First-principles data

Crystal  Space group  System  Method  Result
BaNbAs  P4/nmm  neutral As-on-Nb antisite, 24-atom cell, from the pure elements  MACE-MPA-0 (machine-learned potential)  defect formation enthalpy ΔHf 0.45 eV
Hf5Co4Pd  P4/mmm  neutral Pd-on-Hf antisite (site 1 of 3), 40-atom cell, from the pure elements  DFT (r2SCAN)  defect formation enthalpy ΔHf 1.19 eV
tetragonal SrRbSb  P4/nmm, No. 129  (101) facet, 9.3 Å film  DFT (r2SCAN)  EA 1.46 eV
monoclinic Ag₅Zr  C2/m, No. 12  -  DFT (PBEsol)  ΔHf -0.02 eV/atom